LAK on r2SCAN geometries predicts that an O atom (bonded to 4 In at 2.13 to 2.34 Å) in amorphous In₂O₃ (defect-free, melt-quenched sample 1) (remark: such values missed their lab check; a learned potential made the glass) has a quadrupole coupling C_Q of ¹⁷O of -1.94 MHz. LAK on r2SCAN geometries gives an O atom (bonded to 2 Ga and 3 Zn; to 2 Ga and 2 Zn without the defect; 3.16 Å from the defect) at an O vacancy holding one H (charge -1; as H on metal; the missing O was bonded to 1 In and 3 Zn; nearest metals In at 1.4 Å, Zn at 2.2 Å, Zn at 2.4 Å, Zn at 3.0 Å and In at 3.2 Å) in amorphous InGaZnO₄ (remark: such values missed their lab check; a learned potential made the glass; metals trap two of the electrons, and in HSE06 such forms are almost never as stable as charge +1; includes a lasting rearrangement of the glass) a quadrupole coupling C_Q of ¹⁷O of -1.99 MHz. HSE06 on r2SCAN geometries gives an O atom (bonded to 1 In and 3 Zn at 1.85 to 2.24 Å) in amorphous In-Ga-Zn oxide (In:Ga:Zn = 1:1:2) (defect-free, quenched sample 1) (remark: such values missed their lab check; a learned potential made the glass; the sign means little, as η is near 1) a quadrupole coupling C_Q of ¹⁷O of -2.42 MHz. r2SCAN meta-GGA predicts that an O atom (bonded to 3 Ga; 3.01 Å from the defect) at an O vacancy holding one H (charge +1; as H on metal; the missing O was bonded to 3 Ga; nearest metals Ga at 1.7 Å, Ga at 1.9 Å, Ga at 2.5 Å, Ga at 3.1 Å and Ga at 3.5 Å) in amorphous Ga₂O₃ (remark: such values missed their lab check; a learned potential made the glass) has a quadrupole coupling C_Q of ¹⁷O of 5.60 MHz and a field-gradient asymmetry η of 0.14.